DFT results

molybdenum disilicide [I4/mmm, no. 139], Sn hopping between interstitial positions; PBEsol on r2SCAN geometries (remark: not checked against measurements; a lower, disordered structure isn't counted); Em in the (001) plane 2.35 eV; upper bound on the barrier to 3D long-range migration, Em 3.77 eV
host-network oxygen near the interface of a-InGa3Zn2O8 covered by a-Al2O3, 5.2 Å into the amorphous Al2O3 from interface 1, total charge +1, reaction: O-H → H on another O, sought towards the channel's middle; r2SCAN meta-GGA (remark: one path at one site in one model; not checked against measurements); Ea,rev 1.08 eV
amorphous In-Ga-Zn-O (In:Ga:Zn = 2:1:2), O atom (neighbours Ga at 1.88 Å (which has 4 O), Ga at 1.89 Å (4 O), Zn at 1.99 Å (4 O)), undefected host, quenched structure no. 1, broadening width 1 eV, energies corrected to reproduce the experimental peak in ZnO; r2SCAN with a full core hole (remark: not checked against measurements; a learned potential made the glass); O K-edge XANES peak height (absolute cross section, peak 1 of 3) 1.27 Mb; O K-edge XANES peak height (absolute cross section, 2nd of 3 peaks) 1.14 Mb; O K-edge XANES intensity at the top of peak 3 of 3 (as a cross section) 0.40 Mb
amorphous SiO2 bearing 4.1 OH per nm², with adsorbed HfI4, associative (non-dissociative) adsorption at 0.69 nm⁻²; r2SCAN+rVV10 (remark: one small patch, and a learned potential made the glass; the surface is metastable, as it has a lower form); net charge of the adsorbed species by Bader partitioning -0.02 e; VL shift upon adsorption 0.91 eV
beta-silicon nitride, nearest-neighbor V_N–B_Si pair, charge -1, spin 1/2, on the N site with 3 Si at a mean 1.73 Å, about Cs symmetry, nucleus: N with 3 Si at 1.70 to 1.83 Å, 1.83 Å from the atom with the most spin; r2SCAN on HSE06 geometries (remark: this charge is never the stable one); ¹⁴N nuclear quadrupole coupling constant -2.24 MHz; Voronoi spin population of the atom 0.088 electrons
Au(CH4N2S)2⁺ (aq), linear, singlet, ligand bound by 2 S; ligand, in any protonation state: thiourea; ωB97M-V/SMD//B3LYP-D4 with 12 explicit outer waters; Σq_IAO(outer H2O) 0.12 e
the gas-phase reaction Al(NEtMe)3 → Al(NEtMe)2 + NEtMe; a collision-limit estimate on CCSD(T)//PBE0-D3(BJ) (remark: not checked against measurements); log10 of the upper-bound first-order rate constant (s⁻¹) in the high-pressure limit at 200 °C -22.2; log10 of the upper-bound first-order rate constant (s⁻¹) in the high-pressure limit at 300 °C -14.8; log10 of the upper-bound first-order rate constant (s⁻¹) in the high-pressure limit at 400 °C -9.6
a 6-atom Mg cluster on bare cubic TaN(100), distorted, lowest form found, unreacted with the surface; DFT (PBEsol) (remark: the same calculation in r2SCAN+rVV10 missed its lab check; a larger cell may hold a lower, longer shape; a soft, vacancy-free slab, unlike the real crystal); average adatom–adatom binding energy per atom of the cluster, isolated-adatom reference (positive = attractive) 0.52 eV; dissociation energy for loss of one atom as an isolated adatom 0.94 eV; E/atom above the bulk metal -0.04 eV; average binding energy per atom of the supported cluster, free-atom reference (positive = bound) 1.76 eV; energy cost of dividing into two surface-bound clusters with 4 and 2 atoms 0.96 eV; energy cost of dividing into two surface-bound clusters with 3 and 3 atoms 0.79 eV
otherwise H-terminated Si(001)-(2×1), reaction P(SiH3)3(g) → P(SiH3)2* + SiH3* (dissociative adsorption) at the two atoms of one dimer (bare Si and bare Si), 2.36 nm² surface cell; RPBE//r2SCAN+rVV10 (remark: not checked against measurements); adsorption energy of the reactant before it reacts (negative values mean binding) -0.25 eV; E_rxn (product vs. separated reactants) -1.41 eV
an isolated pair of neutral Mn and Ba atoms, lowest electronic state found; scalar-relativistic r2SCAN; HOMO level at 1.3 Å separation -3.73 eV; HOMO level at 1.4 Å separation -3.08 eV; HOMO level at 1.5 Å separation -2.65 eV; HOMO level at 1.6 Å separation -2.34 eV; HOMO level at 1.8 Å separation -2.97 eV; HOMO level at 2 Å separation -3.30 eV
Si(001)-2x1:H, reaction BCl3(g) + H* → BCl2* + HCl(g) (exchange with a surface group; the two bonds swap partners) at a surface Ge atom next to Si, 2.36 nm² surface cell; r2SCAN+rVV10; transition-state interatomic distance of the B–Ge bond made in the reaction 2.22 Å; transition-state interatomic distance of the Cl–H bond made in the reaction 1.56 Å; TS bond length of the Ge–H bond that is cleaved 1.97 Å; TS bond length of the B–Cl bond that is cleaved 2.33 Å; minimum possible magnitude of the imaginary frequency at the saddle point 651 1/cm
InGaZnO4 (amorphous), O atom (bonded to 2 In, 1 Ga and 1 Zn; 2.74 Å from the defect) at an O vacancy holding one H (charge -1; as H on metal; the missing O was bonded to 2 Ga and 1 Zn; nearest metals Ga at 1.9 Å, Zn at 2.1 Å, Ga at 2.7 Å, Ga at 3.1 Å and Zn at 3.4 Å); HSE06 on r2SCAN geometries (remark: such values missed their lab check; a learned potential made the glass; it may ionize in a larger cell; metals trap two of the electrons, and in HSE06 such forms are almost never as stable as charge +1); C_Q(¹⁷O) -2.55 MHz
monoclinic zirconia, nearest-neighbor N_O–F_O pair, ground-state structure at each charge state q; HSE06 hybrid DFT (remark: the supercell may bias an open shell's anisotropy; unreliable, as a carrier is only weakly bound; not checked against measurements); (0/-1) charge transition level above the VBM at -1.5% hydrostatic volume change 5.273 eV; (0/-1) charge transition level above the VBM at +1.5% hydrostatic volume change 5.203 eV; CTL (0/-1) referenced to the valence band edge, -2% in-plane biaxial strain on (001) 5.380 eV; CTL (0/-1) referenced to the valence band edge, +2% in-plane biaxial strain on (001) 5.133 eV; (0/-1) charge transition level above the VBM at -1% strain under uniaxial stress along [100] 5.279 eV; (0/-1) charge transition level above the VBM at +1% strain under uniaxial stress along [100] 5.180 eV
SiH4 on Si-terminated NbSi2(10-12); RPBE//rev-vdW-DF2 (remark: the same calculation in rev-vdW-DF2 missed its lab check; some starts fell apart, so it may be short-lived); adsorption energy (negative values indicate binding) -0.22 eV
H_i in a-In-Ga-Zn-O (In:Ga:Zn = 2:1:3); HISS (remark: a learned potential made the glass; not checked against measurements; only 10 of 28 sites gave a value; in r2SCAN it would probably ionise first at some sites; a larger cell would probably lower r2SCAN's barrier at most sites); SD over sites of the lowest one-hop barrier from H on a metal to a hydroxyl, charge state -1 0.36 eV
electron-attachment-induced cleavage of vapor-phase CoCl2(NH3) into neutral CoCl(NH3) and the atomic chlorine anion; r2SCAN-D4//ωB97X-D3(BJ) (remark: not checked against measurements); reaction threshold energy from thermochemistry at 0 K 0.07 eV
gaseous InH(OH2), name: aquahydridoindium; B2GP-PLYP-D3(BJ)//ωB97X-D3(BJ) (remark: not checked against measurements); vertical ionization energy 7.61 eV; first adiabatic ionization energy 7.18 eV; EA (adiabatic, anion made up of loosely associated fragments) 0.40 eV; E(neutral) − E(anion) at the optimised anion geometry (weakly bound fragments) 0.63 eV
gas-phase reaction Ni(CH2CHCH2)Cp → NiCp + CH2CHCH2; CCSD(T)//PBE0-D3(BJ) (remark: not checked against measurements; a large T1 diagnostic; the program warned about an electronic state); heat of reaction, ΔH, at 298 K 358.6 kJ/mol
HfO2 (orthorhombic, (100) orientation) on SiO2 (amorphous), O atom (bonded to 1 Si at 1.66 Å and 2 Hf at 2.06 to 2.32 Å; 2.9 Å from the defect's centre; 0.2 Å into the amorphous SiO2 from the interface) at interstitial O (charge -2; 0.6 Å into the amorphous SiO2 from the interface) in a stack; HSE06 hybrid DFT (remark: one small model of the interface); O IAO charge (ground state) -0.82 e
clean TiSi2(001) with the C54 structure, reaction Ru(cymene)(chd) → C16H21Ru* + H* (by C-H scission; Ru(cymene)(chd) = (1,3-cyclohexadiene)(p-cymene)ruthenium), 1.57 nm² surface unit cell, gas-phase pressure of 10 Pa; transition-state theory on rev-vdW-DF2//r2SCAN+rVV10 (remark: this method missed its lab check on sticking probabilities; a higher saddle may lie on the way; assumes that the H is carried off; the adsorbed molecule has a nearly broken bond; the slab has a lower form); log10 of the net rate per site in s⁻¹ at 150 °C, ignoring competing reactions 4.2; log10 of the net rate per site in s⁻¹ at 250 °C, ignoring competing reactions 4.1; log10 of the net rate per site in s⁻¹ at 350 °C, ignoring competing reactions 4.1; log10 of the net rate per site in s⁻¹ at 450 °C, ignoring competing reactions 4.0
lone ruthenium (Ru) atom on free-standing pristine monolayer 1H-WSe2, lattice stretched 2% in both in-plane directions; r2SCAN+rVV10 (remark: this method missed its lab check); maximum binding energy over all sites, relative to the free atom (positive = bound) 2.48 eV; saddle-point energy for passing through, measured from the free-atom limit -1.65 eV; energy of the Ru atom at its global minimum site, bulk Ru as reference 4.19 eV; relative energy of the pass-through transition state (zero: Ru atom in its bulk) 5.02 eV
solution-phase reaction H2O2 + GeH2(OH)(GeH3) → H2O + GeH(OH)2(GeH3) (solvent: water), un-ionized molecules at 1 M in pure water, without explicit solvation; ωB97M-V/C-PCM//B3LYP-D4 (remark: checked against only a few measurements); reaction free energy at 25 °C -370.7 kJ/mol
isolated neutral Mn–Xe atom pair, lowest-energy state found, zero impact parameter, as a function of c.m. collision energy; scalar-relativistic LDA (remark: not checked against measurements); distance of closest approach at 1 eV 2.293 Å; distance of closest approach at 3 eV 2.014 Å; distance of closest approach at 10 eV 1.695 Å; distance of closest approach at 30 eV 1.417 Å; distance of closest approach at 100 eV 1.117 Å; distance of closest approach at 300 eV 0.867 Å
an extra Sb atom in hydrogenated amorphous silicon carbonitride (SiCN:H) with 39% H, charge 0, mean over cells' lowest sites; r2SCAN+rVV10 on r2SCAN geometries (remark: not checked against measurements; the glass is a bond-switching model; the glass settled further in some cells); solution energy with respect to elemental bulk Sb 1.27 eV; E_sol (ref. free Sb atom) -1.52 eV